Relaxed structures from a DFT study of an O vacancy near the interface of HfO2 on Si(001)

They can include metastable forms and reference structures, such as a clean host or a free molecule. Learned potentials proposed many of the starting structures, and made any amorphous part.

A reaction's end (H6Hf39O89Si104, charge +2), relaxed in r2SCAN:
238
Lattice="10.8885 0 0 0 10.8885 0 -0.3885 -0.5417 31.6355" pbc="T T T"
O 1.328 9.346 0.163
O 1.184 4.14 0.282
Si 7.644 8.384 0.374
Si 0.156 10.473 0.387
Si 5.37 10.717 0.413
Si 2.401 3.067 0.527
Si 10.857 5.183 0.633
Si 7.451 3.174 0.721
Si 5.832 4.966 0.709
Si 2.396 8.212 0.666
Si 1.231 1.308 1.659
Si 9.327 9.473 1.686
Si 6.538 1.337 1.833
Si 9.298 4.022 1.916
Si 3.975 4.098 1.91
Si 1.137 6.742 1.944
Si 6.696 6.791 1.881
Si 3.931 9.499 1.855
Si 8.011 -0.025 3.1
Si 10.726 2.596 3.13
Si 2.549 0.01 3.155
Si 5.279 8.121 3.21
Si 10.627 8.146 3.186
Si 5.217 2.656 3.27
Si 2.581 5.436 3.251
Si 8.046 5.467 3.284
Si 9.352 1.299 4.52
Si 1.187 4.011 4.506
Si 1.154 9.519 4.493
Si 6.66 9.511 4.509
Si 3.87 1.312 4.603
Si 6.623 4.059 4.556
Si 3.906 6.8 4.595
Si 9.379 6.802 4.634
Si 5.284 -0.046 5.907
Si 10.695 -0.044 5.912
Si 2.52 2.691 5.94
Si 7.999 2.682 5.895
Si 5.259 5.412 5.938
Si 10.753 5.393 5.916
Si 2.511 8.164 5.904
Si 7.981 8.164 5.936
Si 9.36 4.046 7.244
Si 3.9 9.496 7.248
Si 1.156 1.327 7.264
Si 6.633 1.326 7.268
Si 3.892 4.052 7.292
Si 1.195 6.772 7.282
Si 6.623 6.787 7.266
Si 9.345 9.502 7.297
Si 2.539 -0.03 8.612
Si 10.702 2.696 8.637
Si 8 5.418 8.605
Si 5.243 8.129 8.63
Si 7.98 -0.028 8.673
Si 5.268 2.683 8.653
Si 2.545 5.418 8.682
Si 10.704 8.125 8.66
Si 3.873 1.319 9.985
Si 9.354 1.352 10
Si 1.164 4.043 10.01
Si 6.648 4.076 9.965
Si 3.922 6.778 10.02
Si 9.338 6.75 9.999
Si 1.201 9.502 9.977
Si 6.586 9.482 9.994
Si 10.746 -0.004 11.346
Si 5.21 -0.051 11.373
Si 2.527 2.674 11.387
Si 8.009 2.745 11.359
Si 5.291 5.396 11.376
Si 10.695 5.402 11.4
Si 7.926 8.084 11.356
Si 2.55 8.154 11.373
Si 6.565 1.404 12.602
Si 9.337 9.486 12.569
Si 3.922 4.025 12.7
Si 1.219 6.758 12.697
Si 1.183 1.334 12.788
Si 9.355 4.059 12.802
Si 6.612 6.724 12.795
Si 3.87 9.491 12.792
Si 7.973 0.029 13.835
Si 10.666 8.141 13.953
Si 5.257 2.671 14.112
Si 2.612 5.402 14.078
Si 2.539 -0.004 14.209
Si -0.126 2.734 14.199
Si 7.963 5.362 14.227
Si 5.201 8.069 14.159
Si 6.65 9.584 15.161
Si 9.22 1.336 15.304
Si 9.444 6.763 15.401
Si 1.1 9.433 15.389
Si 1.335 4.085 15.539
Si 3.94 1.355 15.581
Si 6.535 4.001 15.584
Si 3.885 6.688 15.612
Si 8.089 8.336 16.489
Si 10.325 -0.272 16.553
Si 1.973 7.658 16.63
Si 0.331 5.885 16.73
Si 5.535 -0.002 16.77
Si 7.66 2.309 16.798
Si 3.11 3.173 16.95
Si 4.96 5.038 17.059
O 9.178 9.492 17.185
O 6.631 1.109 17.321
O 6.967 7.597 17.355
O 10.631 0.444 17.994
H 8.354 2.873 17.98
H 2.193 8.151 18.006
O 4.987 9.896 17.953
O -0.017 5.423 18.229
O 2.6 2.571 18.419
O 5.566 5.574 18.485
H 2.849 6.096 18.465
H 2.423 5.545 18.74
Hf 5.961 8.014 19.066
Hf 9.271 10.239 19.304
Hf 1.085 1.455 19.446
O 7.734 8.99 19.389
O 1.701 10.341 19.497
O 3.912 7.882 19.578
Hf 3.674 9.98 19.728
O 10.622 2.844 19.756
O 8.578 6.124 19.827
O 8.119 0.888 19.869
O 4.37 1.009 19.986
O 5.99 2.978 20.018
Hf 10.119 4.85 19.991
Hf 3.975 3.108 20.329
O 10.124 8.741 20.302
Hf 6.826 4.898 20.443
O 2.499 4.495 20.588
O 5.513 9.66 20.603
O 10.544 0.397 20.741
O 8.528 3.749 20.662
O 6.519 7.068 20.692
Hf 6.292 0.802 20.798
O 2.114 1.929 21.097
O 4.832 5.014 21.097
Hf 8.385 7.83 21.144
Hf 3.348 6.588 21.157
Hf 9.232 1.985 21.387
Hf 0.866 9.584 21.482
O 0.358 5.28 21.551
O 1.539 7.642 21.572
O 2.952 10.037 21.636
O 7.608 9.928 21.879
O 7.321 1.909 22.183
O 4.107 2.812 22.33
Hf 1.654 3.81 22.347
O 4.442 7.648 22.321
O 9.155 6.358 22.393
O 6.928 4.924 22.49
O -0.217 2.819 22.563
O 5.252 0.404 22.655
Hf 3.198 0.829 22.782
O 10.208 8.746 22.844
Hf 5.697 9.099 22.786
O 3.065 5.43 22.963
Hf 0.177 6.775 23.001
O 7.429 7.963 23.201
O 1.097 -0.244 23.256
Hf 5.05 4.512 23.263
O 9.26 0.743 23.358
O 2.045 2.239 23.704
Hf 8.63 9.751 23.709
Hf 7.859 6.01 24.003
Hf 0.213 1.464 24.103
Hf 6.776 1.48 24.094
O 0.877 5.038 24.062
O 1.651 7.721 24.351
O 3.306 -0.29 24.506
O 6.077 3.269 24.451
O 5.751 5.998 24.508
O 6.698 10.342 24.463
O 9.948 6.659 24.827
O 4.978 8.581 24.759
Hf 2.637 5.986 24.966
O 3.691 4.227 25.106
O 8.565 4.433 25.198
Hf 1.665 9.558 25.29
O 5.103 1.338 25.549
O 0.26 2.856 25.545
O 8.025 1.51 25.732
O 8.911 9.62 25.692
O 0.73 0.386 25.802
Hf 10.525 4.798 25.768
O 7.665 7.063 25.817
Hf 4.799 10.272 25.903
Hf 5.689 7.247 26.105
Hf 4.379 2.977 26.435
O 1.417 5.651 26.55
O 3.673 6.828 26.5
Hf 9.42 7.768 26.568
Hf 7.784 3.295 26.802
O 0.371 8.684 26.757
O 3.07 9.473 26.798
O 5.926 4.203 26.901
O 6.248 9.199 27.047
Hf 8.025 -0.131 27.284
O 9.76 3.373 27.346
Hf 0.478 1.824 27.368
O 2.504 2.697 27.353
O 9.892 5.984 27.5
O 4.497 0.338 27.923
O 9.824 0.491 27.867
O 7.075 1.7 27.96
Hf 2.322 6.667 28.123
O 6.138 6.738 28.112
O 8.897 8.894 28.206
O 1.438 0.218 28.555
O 7.824 4.318 28.728
O 3.669 5.3 28.696
Hf -0.061 9.718 28.689
O 4.735 2.958 28.77
Hf 3.135 9.93 28.81
Hf 5.862 4.895 28.874
Hf 10.066 4.616 29.008
O 1.662 8.467 29.022
O 0.52 2.978 29.093
O 6.957 -0.426 29.181
Hf 2.496 3.632 29.157
O 1.186 5.371 29.185
Hf 6.402 8.492 29.163
Hf 5.648 1.171 29.258
O 4.425 8.479 29.262
O 7.508 7.361 30.491
O 10.198 10.234 30.514
O 4.443 -0.009 30.65
O 2.774 2.429 30.737
O 5.365 4.867 30.798
H 7.288 2.292 30.883
O 9.749 5.106 30.91
H 2.662 6.989 31.151
O 6.108 9.032 31.593

A reaction's end (H6Hf39O89Si104, charge +2), relaxed in r2SCAN:
238
Lattice="10.8885 0 0 0 10.8885 0 -0.3885 -0.5417 31.6355" pbc="T T T"
O 1.293 9.351 0.138
O 1.195 4.175 0.229
Si 7.629 8.365 0.39
Si 0.128 10.482 0.414
Si 5.339 10.691 0.409
Si 2.367 3.06 0.554
Si 10.846 5.186 0.631
Si 7.415 3.176 0.715
Si 5.801 4.973 0.729
Si 2.357 8.217 0.661
Si 1.201 1.311 1.682
Si 9.3 9.473 1.694
Si 6.511 1.326 1.811
Si 9.286 4.014 1.898
Si 3.945 4.1 1.916
Si 1.111 6.745 1.945
Si 6.674 6.789 1.895
Si 3.901 9.49 1.851
Si 7.984 -0.021 3.092
Si 10.695 2.599 3.135
Si 2.534 0.011 3.155
Si 2.557 5.442 3.249
Si 5.256 8.124 3.209
Si 10.607 8.146 3.186
Si 5.197 2.65 3.256
Si 8.039 5.462 3.274
Si 9.325 1.299 4.521
Si 1.165 4.015 4.507
Si 6.608 4.056 4.542
Si 1.137 9.519 4.494
Si 6.639 9.515 4.505
Si 3.855 1.311 4.603
Si 3.885 6.803 4.594
Si 9.364 6.797 4.634
Si 5.268 -0.044 5.895
Si 10.677 -0.041 5.891
Si 2.502 2.692 5.921
Si 7.98 2.686 5.879
Si 5.246 5.412 5.912
Si 10.737 5.395 5.906
Si 2.497 8.166 5.891
Si 7.964 8.165 5.914
Si 9.343 4.048 7.236
Si 6.606 6.791 7.249
Si 3.886 9.497 7.241
Si 1.138 1.327 7.253
Si 6.618 1.329 7.257
Si 3.879 4.055 7.273
Si 1.183 6.774 7.274
Si 9.33 9.502 7.279
Si 2.524 -0.027 8.579
Si 7.971 -0.025 8.636
Si 5.253 2.691 8.614
Si 10.686 2.696 8.61
Si 2.538 5.42 8.646
Si 7.985 5.427 8.571
Si 5.233 8.132 8.604
Si 10.69 8.131 8.621
Si 6.635 4.081 9.934
Si 3.861 1.326 9.951
Si 9.341 1.348 9.981
Si 1.155 4.044 9.984
Si 3.915 6.776 9.998
Si 9.324 6.761 9.968
Si 1.187 9.502 9.951
Si 6.582 9.491 9.971
Si 5.21 -0.024 11.312
Si 10.734 -0.011 11.306
Si 2.512 2.669 11.336
Si 7.991 2.75 11.305
Si 5.288 5.399 11.334
Si 10.687 5.412 11.336
Si 7.933 8.1 11.311
Si 2.541 8.15 11.319
Si 6.565 1.414 12.584
Si 9.331 9.496 12.563
Si 3.911 4.019 12.656
Si 9.345 4.067 12.736
Si 6.617 6.737 12.747
Si 1.191 6.771 12.655
Si 3.865 9.511 12.711
Si 1.169 1.33 12.751
Si 7.97 0.049 13.794
Si 10.67 8.144 13.927
Si 2.582 5.385 13.989
Si 5.228 8.135 14.041
Si 2.521 -0.034 14.133
Si -0.169 2.727 14.117
Si 5.234 2.681 14.069
Si 8.004 5.397 14.15
Si 6.678 9.595 15.148
Si 9.216 1.338 15.29
Si 3.827 6.795 15.418
Si 9.47 6.769 15.406
Si 1.104 9.432 15.383
Si 3.955 1.265 15.521
Si 6.606 3.994 15.498
Si 1.25 4.1 15.464
Si 8.14 8.364 16.426
Si 10.35 -0.249 16.532
Si 1.981 7.644 16.616
Si 5.552 -0.018 16.749
Si 5.191 5.415 16.744
Si 0.35 5.88 16.718
Si 7.657 2.309 16.784
Si 2.834 2.906 16.781
H 3.96 4.087 16.976
O 9.203 9.521 17.191
O 6.609 1.13 17.329
O 7.04 7.666 17.367
O -0.217 0.451 17.997
H 8.331 2.89 17.974
H 2.295 8.046 18.005
O 5.022 9.886 17.977
O 0.078 5.422 18.247
O 5.51 5.87 18.259
O 2.535 2.477 18.351
Hf 5.993 8.051 19.034
Hf 9.301 10.236 19.283
O 7.756 9.014 19.434
Hf 1.083 1.415 19.458
H 4.86 5.463 19.485
O 1.723 10.311 19.532
O 3.911 7.883 19.626
Hf 3.704 9.974 19.726
O 10.636 2.816 19.781
O 8.162 0.895 19.893
O 8.666 6.088 19.857
O 4.429 1.014 19.971
Hf 10.226 4.829 19.988
O 6.034 3.031 20.069
Hf 3.989 3.066 20.295
O 10.148 8.741 20.302
O 4.768 5.173 20.461
O 2.489 4.452 20.59
Hf 6.973 4.889 20.559
O 6.587 7.04 20.641
O 5.527 9.661 20.639
O 10.569 0.379 20.762
Hf 6.344 0.785 20.819
O 8.627 3.769 20.799
O 2.181 1.906 21.098
Hf 8.418 7.83 21.14
Hf 3.318 6.657 21.219
Hf 9.274 1.959 21.433
Hf 0.888 9.592 21.492
O 0.392 5.303 21.585
O 1.544 7.651 21.619
O 2.987 10.03 21.653
O 7.605 9.982 21.921
O 7.348 1.916 22.212
O 4.209 2.909 22.297
O 4.496 7.635 22.341
Hf 1.698 3.811 22.356
O 9.12 6.327 22.43
O 6.727 4.97 22.507
O -0.153 2.804 22.576
O 5.273 0.429 22.679
Hf 3.23 0.814 22.792
O 10.206 8.732 22.84
Hf 5.711 9.121 22.82
O 3.2 5.378 22.983
Hf 0.161 6.768 23.044
O 7.434 7.979 23.193
O 1.114 -0.241 23.258
O 9.293 0.75 23.388
Hf 5.058 4.376 23.582
O 2.111 2.244 23.709
Hf 8.657 9.747 23.728
Hf 7.842 6.043 24.049
Hf 6.826 1.442 24.116
Hf 0.266 1.47 24.131
O 0.927 5.043 24.074
O 1.681 7.698 24.373
O 3.314 -0.297 24.506
O 6.717 10.334 24.493
O 6.325 3.283 24.608
O 5.748 5.997 24.605
O 9.958 6.669 24.846
O 4.982 8.604 24.785
Hf 2.66 5.976 25.008
O 3.734 4.16 25.245
O 8.59 4.471 25.188
Hf 1.676 9.546 25.331
O 5.089 1.377 25.522
O 0.308 2.865 25.568
O 8.067 1.474 25.748
O 8.93 9.625 25.702
O 0.746 0.384 25.821
Hf 10.538 4.796 25.797
O 7.665 7.113 25.812
Hf 4.795 10.306 25.925
Hf 5.687 7.297 26.171
O 3.671 6.846 26.528
O 1.428 5.661 26.568
Hf 9.437 7.781 26.599
Hf 4.339 2.87 26.662
Hf 7.73 3.294 26.745
O 0.386 8.674 26.767
O 3.079 9.516 26.817
O 5.867 4.176 26.962
O 6.242 9.236 27.071
Hf 8.02 -0.13 27.301
O 9.719 3.368 27.315
Hf 0.442 1.827 27.407
O 2.451 2.705 27.463
O 9.877 5.981 27.494
O 4.473 0.433 27.925
O 9.811 0.491 27.896
O 7.02 1.697 27.925
O 6.149 6.755 28.139
Hf 2.321 6.679 28.174
O 8.9 8.897 28.223
O 1.42 0.233 28.574
O 7.809 4.318 28.706
O 3.638 5.287 28.733
Hf -0.066 9.73 28.75
O 4.734 2.957 28.851
Hf 5.853 4.91 28.912
Hf 3.139 9.969 28.854
Hf 9.983 4.613 29.015
O 1.663 8.5 29.038
O 0.437 2.993 29.118
O 6.959 -0.413 29.206
O 1.137 5.398 29.194
O 4.398 8.468 29.211
Hf 6.388 8.505 29.226
Hf 5.669 1.181 29.323
Hf 2.401 3.664 29.259
O 7.504 7.348 30.497
O 10.171 10.269 30.535
O 4.408 -0.054 30.613
O 2.732 2.386 30.75
O 5.357 4.9 30.816
H 7.212 2.308 30.852
O 9.721 5.112 30.907
H 2.619 7.001 31.136
O 6.074 9.003 31.541

A reaction's end (H6Hf39O89Si104, charge +2), relaxed in r2SCAN:
238
Lattice="10.8885 0 0 0 10.8885 0 -0.3885 -0.5417 31.6355" pbc="T T T"
O 1.317 9.355 0.163
O 1.172 4.149 0.284
Si 7.634 8.393 0.376
Si 0.145 10.482 0.387
Si 5.359 10.725 0.413
Si 2.389 3.077 0.528
Si 10.846 5.192 0.633
Si 7.44 3.183 0.721
Si 5.822 4.975 0.709
Si 2.384 8.222 0.666
Si 1.219 1.318 1.661
Si 9.315 9.484 1.688
Si 6.526 1.347 1.833
Si 9.286 4.032 1.917
Si 3.963 4.109 1.911
Si 1.125 6.752 1.945
Si 6.684 6.801 1.882
Si 3.919 9.509 1.855
Si 7.998 -0.014 3.101
Si 10.712 2.606 3.131
Si 2.537 0.02 3.155
Si 5.268 8.132 3.21
Si 10.615 8.156 3.186
Si 5.205 2.667 3.271
Si 2.567 5.446 3.252
Si 8.034 5.478 3.285
Si 9.343 1.305 4.522
Si 1.177 4.017 4.508
Si 1.146 9.524 4.494
Si 6.652 9.518 4.51
Si 3.862 1.318 4.604
Si 6.615 4.066 4.557
Si 3.898 6.806 4.595
Si 9.371 6.808 4.636
Si 5.274 -0.038 5.908
Si 10.685 -0.037 5.913
Si 2.51 2.699 5.94
Si 7.989 2.69 5.896
Si 5.25 5.42 5.939
Si 10.743 5.401 5.917
Si 2.502 8.171 5.905
Si 7.971 8.172 5.936
Si 9.356 4.049 7.245
Si 3.895 9.497 7.249
Si 1.152 1.329 7.264
Si 6.629 1.328 7.269
Si 3.888 4.054 7.292
Si 1.191 6.774 7.283
Si 6.619 6.79 7.266
Si 9.34 9.503 7.298
Si 2.532 -0.026 8.612
Si 10.695 2.7 8.637
Si 7.994 5.423 8.605
Si 5.236 8.133 8.63
Si 7.974 -0.024 8.673
Si 5.262 2.687 8.654
Si 2.539 5.422 8.682
Si 10.698 8.129 8.66
Si 3.871 1.318 9.985
Si 9.353 1.351 10
Si 1.163 4.042 10.01
Si 6.646 4.076 9.965
Si 9.337 6.75 9.999
Si 3.92 6.777 10.021
Si 1.199 9.501 9.978
Si 6.584 9.481 9.994
Si 10.743 -0.003 11.346
Si 5.207 -0.05 11.373
Si 2.524 2.675 11.387
Si 8.007 2.746 11.358
Si 5.288 5.397 11.377
Si 10.693 5.403 11.4
Si 7.923 8.085 11.356
Si 2.546 8.155 11.373
Si 6.565 1.403 12.602
Si 9.337 9.484 12.569
Si 3.921 4.023 12.7
Si 1.219 6.756 12.697
Si 1.183 1.333 12.788
Si 9.355 4.058 12.802
Si 6.611 6.724 12.796
Si 3.869 9.489 12.792
Si 7.972 0.029 13.835
Si 10.664 8.14 13.952
Si 5.256 2.67 14.112
Si 2.61 5.401 14.078
Si 2.537 -0.004 14.209
Si -0.127 2.734 14.199
Si 7.961 5.362 14.226
Si 5.199 8.069 14.159
Si 6.648 9.584 15.161
Si 9.218 1.335 15.304
Si 9.442 6.763 15.402
Si 1.098 9.433 15.389
Si 1.334 4.084 15.539
Si 3.939 1.355 15.581
Si 6.534 4.001 15.583
Si 3.884 6.688 15.612
Si 8.088 8.336 16.49
Si 10.322 -0.271 16.553
Si 1.971 7.658 16.629
Si 0.329 5.885 16.73
Si 5.533 -0.001 16.77
Si 7.659 2.31 16.797
Si 3.108 3.173 16.949
Si 4.959 5.037 17.059
O 9.176 9.493 17.185
O 6.629 1.109 17.321
O 6.965 7.598 17.356
O 10.628 0.446 17.994
H 8.351 2.874 17.979
H 2.192 8.151 18.006
O 4.986 9.898 17.954
O -0.021 5.425 18.228
O 2.598 2.573 18.419
O 5.565 5.572 18.485
H 2.84 6.095 18.461
H 2.423 5.545 18.749
Hf 5.958 8.018 19.066
Hf 9.267 10.242 19.303
Hf 1.081 1.457 19.446
O 7.73 8.995 19.39
O 1.698 10.344 19.498
O 3.909 7.885 19.578
Hf 3.67 9.982 19.728
O 10.618 2.847 19.756
O 8.575 6.128 19.827
O 8.115 0.892 19.869
O 4.367 1.012 19.986
O 5.986 2.98 20.019
Hf 10.115 4.854 19.991
Hf 3.972 3.11 20.329
O 10.12 8.745 20.303
Hf 6.822 4.901 20.442
O 2.494 4.497 20.588
O 5.509 9.663 20.604
O 10.54 0.4 20.741
O 8.524 3.753 20.662
O 6.515 7.071 20.692
Hf 6.289 0.805 20.799
O 2.11 1.932 21.098
O 4.827 5.017 21.097
Hf 8.381 7.833 21.144
Hf 3.344 6.591 21.156
Hf 9.228 1.988 21.387
Hf 0.862 9.587 21.482
O 0.354 5.284 21.551
O 1.535 7.646 21.572
O 2.948 10.04 21.637
O 7.604 9.933 21.879
O 7.317 1.912 22.183
O 4.103 2.816 22.33
Hf 1.649 3.814 22.348
O 4.438 7.65 22.32
O 9.151 6.362 22.393
O 6.923 4.928 22.49
O -0.221 2.823 22.563
O 5.248 0.408 22.656
Hf 3.194 0.832 22.782
O 10.204 8.75 22.844
Hf 5.692 9.102 22.785
O 3.061 5.434 22.962
Hf 0.173 6.779 23.001
O 7.424 7.967 23.201
O 1.093 -0.24 23.256
Hf 5.046 4.516 23.263
O 9.256 0.747 23.358
O 2.041 2.242 23.704
Hf 8.626 9.755 23.709
Hf 7.854 6.015 24.003
Hf 0.208 1.468 24.103
Hf 6.77 1.484 24.094
O 0.873 5.042 24.062
O 1.646 7.726 24.351
O 3.3 -0.286 24.506
O 6.073 3.273 24.453
O 5.746 6.002 24.508
O 6.694 10.346 24.464
O 9.943 6.664 24.827
O 4.972 8.586 24.758
Hf 2.632 5.991 24.965
O 3.685 4.231 25.106
O 8.56 4.437 25.198
Hf 1.659 9.562 25.29
O 5.097 1.342 25.548
O 0.255 2.86 25.545
O 8.02 1.515 25.732
O 8.906 9.625 25.692
O 0.725 0.39 25.802
Hf 10.52 4.803 25.768
O 7.659 7.067 25.817
Hf 4.793 10.276 25.903
Hf 5.684 7.251 26.105
Hf 4.373 2.981 26.435
O 1.412 5.656 26.55
O 3.668 6.832 26.5
Hf 9.415 7.772 26.568
Hf 7.778 3.3 26.801
O 0.366 8.688 26.758
O 3.064 9.478 26.799
O 5.92 4.207 26.901
O 6.242 9.203 27.047
Hf 8.019 -0.127 27.283
O 9.754 3.378 27.346
Hf 0.472 1.829 27.368
O 2.499 2.702 27.353
O 9.886 5.989 27.499
O 4.491 0.344 27.923
O 9.818 0.496 27.866
O 7.068 1.704 27.958
Hf 2.316 6.673 28.122
O 6.133 6.743 28.112
O 8.891 8.899 28.206
O 1.432 0.223 28.555
O 7.818 4.322 28.728
O 3.663 5.305 28.695
Hf -0.068 9.723 28.69
O 4.728 2.963 28.771
Hf 3.129 9.936 28.81
Hf 5.856 4.9 28.875
Hf 10.06 4.621 29.007
O 1.655 8.472 29.023
O 0.513 2.984 29.092
O 6.951 -0.421 29.182
Hf 2.49 3.638 29.157
O 1.18 5.377 29.185
Hf 6.395 8.498 29.163
Hf 5.642 1.176 29.258
O 4.418 8.483 29.261
O 7.499 7.37 30.494
O 10.189 10.243 30.514
O 4.433 -0.003 30.648
O 2.765 2.439 30.739
O 5.357 4.875 30.798
H 7.278 2.3 30.884
O 9.74 5.115 30.909
H 2.65 6.999 31.153
O 6.098 9.04 31.596
